When AlNbRu$_2$(110) (P4/mmm, #123) (8.7 Å film) is calculated with r2SCAN+rVV10, the work function is 4.65 eV.
We ran PBEsol on MgMoTi$_2$(110) (P4/mmm, #123) (6.8 Å film) and found that its work function is 4.24 eV.
When In$_5$Se(010) (Cm, #8) (7.7 Å film) is calculated with LDA (remark: doubtful: the cells may differ in a second way, such as a distortion that only some of them made, so their differences needn't come from the stated change), the work function is 4.16 eV.
We ran PBEsol on CuHfPd(110) (P4/mmm, #123) (9.5 Å film) and found that its work function is 4.38 eV.
We ran PBEsol on the (11-20) surface of IrNi2Sb6 (P-31m) (13.3 Å film) and found that its work function is 4.66 eV.
We ran r2SCAN+SOC on Au$_5$Pd$_4$Sc(001) (P$\bar{1}$, #2) (18.2 Å film) and found that its work function is 4.88 eV.
When a (10$\bar{1}$0)-oriented film of Ag$_2$CaIn (about 8 Å thick (on the ordered crystal's own axes), with Cu for the outermost Ag) is calculated with HSE06, the work function is 3.17 eV.
We ran r2SCAN+D3(BJ) on an atomically thin sheet of S$_2$Se$_4$Sn$_2$V (Cm, #8) (2 layers) and found that its work function is 5.86 eV.
We ran r2SCAN+SOC on Al$_2$GdSi$_2$(11$\bar{2}$0) (P$\bar{3}$m1, #164) (4.2 Å film) and found that its work function is 3.94 eV.
We ran PBEsol on AlCaGa$_3$(100) (I4mm, #107) (6.5 Å film) and found that its work function is 4.08 eV.
We ran LDA on Ca$_2$GeZn$_3$(110) (Pmc2$_1$, #26) (11.4 Å film) and found that its work function is 3.89 eV.
We ran r2SCAN on a (110)-oriented film of Cu$_8$Sb (about 11 Å thick, with Au for the outermost Cu) and found that its work function is 5.37 eV.
When Au$_3$La$_2$Pd$_2$(001) (C2/m, #12) (13.4 Å film) is calculated with LDA, the work function is 4.72 eV.
When Bi$_4$TeY$_5$(110) (I4/m, #87) (13.9 Å film) is calculated with GAM, the work function is 3.57 eV.
We ran HISS+SOC on the (010) surface of Ta3Al (Cmcm) (9.5 Å film) and found that its work function is 4.57 eV.
We ran AM05 on Ag$_5$La$_4$Sr(110) (P4/mmm, #123) (8.0 Å film) (remark: doubtful: the cells may differ in a second way, such as a distortion that only some of them made, so their differences needn't come from the stated change) and found that its work function is 2.18 eV.
When Ge$_2$NiY(001) (Cmcm, #63) (8.3 Å film) is calculated with optPBE-vdW, the work function is 4.22 eV.
We ran WC on the (010) surface of Pd13Si2 (P-1) (12.0 Å film) and found that its work function is 4.75 eV.
When C$_2$MoU(001) (Pnma, #62) (11.0 Å film) is calculated with rVV10, the work function is 4.93 eV.
When FePdSb$_4$(001) (P2$_1$/c, #14) (9.6 Å film) is calculated with PBEsol, the work function is 4.34 eV.
We ran HSE12 on the (101) surface of Pt2Ag3 (I4/mmm) (5.5 Å film) and found that its work function is 4.64 eV.
When the (110) surface of Y3Pd2Al (P4/mmm) (9.8 Å film) is calculated with MS-B86bl, the work function is 3.14 eV.
We ran r2SCAN on Pt$_3$Sb$_2$(110) (Ibam, #72) (11.1 Å film) and found that its work function is 4.56 eV.
We ran r2SCAN on HfN$_4$Nb$_2$W(11$\bar{2}$0) (P$\bar{6}$m2, #187) (4.5 Å film) and found that its work function is 3.85 eV.
We ran PBEsol+SOC on a (110)-oriented film of Al$_5$Ni (about 8 Å thick, with Co for the outermost Al) and found that its work function is 4.51 eV.
We ran r2SCAN on Co$_3$Ni(11$\bar{2}$0) (R$\bar{3}$m, #166) (4.9 Å film) and found that its work function is 4.45 eV.
We ran TASK on a (11$\bar{2}$0)-oriented film of B$_4$CaNb (about 8 Å thick, with Ba for the outermost Ca) and found that its work function is 1.90 eV.
We ran LDA on B$_3$Os$_2$(10$\bar{1}$0) (P6$_3$/mmc, #194) (7.6 Å film) and found that its work function is 5.47 eV.
When AlGaPd(100) (I4mm, #107) (10.0 Å film) is calculated with r2SCAN+D3(BJ)-ATM, the work function is 4.49 eV.
We ran PBEsol on C$_2$Ga$_2$MnMo$_3$(11$\bar{2}$0) (P3m1, #156) (6.0 Å film) and found that its work function is 4.13 eV.
We ran r2SCAN on a (110)-oriented film of Ca$_2$YZn$_3$ (about 8 Å thick, with Mg for the outermost Ca) and found that its work function is 3.65 eV.
When a (010) film of In5Ge (about 8 Å thick) is calculated with SG4, the work function is 3.80 eV.